Crystal, Space group, Case, Theory, Remark, Maximum zone-center phonon frequency (no LO-TO splitting) [1/cm]
Pt2AuCu, P4/mmm, on the lattice of Ni2AuCu, HSE06, without LO-TO splitting, 244